DFT results

* gas-phase dissociation AlMe2 → AlMe + CH3: PBE0-D3(BJ)//ωB97X-D3(BJ) (remark: not checked against measurements) dissociation energy at 0 K 1.98 eV
* rutile germanium(IV) oxide, Cr_i defect, dopant-favourable growth limit, μ_Cr − μ_Cr(elemental) = -2.05 eV: r2SCAN with HSE06 band edges (remark: a lower state may be missing; not checked against measurements) formation energy in the +2 charge state with the Fermi level at the valence band maximum -0.69 eV
* polar orthorhombic (Pca21) Hf0.5Zr0.5O2 with Ba on 6.25% of the cation sites and compensating vacancies on 3.12% of the O sites, Hf15Zr15Ba2O62 SQS (one configuration), (111) film, in-plane strain +2% biaxial, single domain, long axis labelled 1, polarization axis labelled 3 with its sense taken from the fluorite parent: DFT-r2SCAN (remark: not checked against measurements; the polar phase is strongly distorted; functionals disagree widely) effective d33 of a film clamped by its substrate, along the film normal 0.27 pm/V
* Ru (0001), bare, reaction Ti(NMe2)4 → Ti(NMe2)3* + NMe2* (Ti(NMe2)4 = tetrakis(dimethylamido)titanium), supercell area of 1.01 nm²: RPBE//r2SCAN+rVV10 (remark: not checked against measurements) ΔEr for forming the adsorbed products from the non-interacting reactants 0.91 eV